1. GaInMgO4 (#160), -3% biaxial strain in the (0001) plane: r2SCAN strain along the (0001) plane normal 2.880 %
2. Hf2IrAl3 (R-3m): PBEsol room-temperature resistivity 27.7 uOhm cm